Computed values

According to vdW-DF3-opt2, Br substituting for Se (site 3 of 5) in Ge8SSe7 in Pm (1 in 14) has a computed largest spacing between adjacent energy levels near the Fermi level of 0.688 eV and a computed gap between the highest occupied and lowest unoccupied levels of 0.000 eV.

At the HSE06 level, a (110) slab of HfO2 (hafnium oxide) in Pca2_1 (slab thickness = 3.6 Å) shows a mean nearest-neighbour distance of 1.976 Å, a vertical distance between the film's topmost and bottommost nuclei of 2.534 Å and a minimum interatomic distance of 1.904 Å.

At the PBEsol level, Pt_{Pd} (4-fold site) in BaPd2P2 in Cmme (1/12 substitution) shows a substitution energy of 0.0 eV.

According to HSE06+D3(BJ), an atomically thin sheet of Ta2Te2Se in C2/m (2-layer stack) has a workfunction of 4.9 eV.